Computed values

Crystal, Space group, System, Functional, Vacuum work function [eV]
(0 1 0)-oriented Ni2Pd4Ge2Si surface, "Amm2, #38", 16.3 Å slab, HSE, 4.60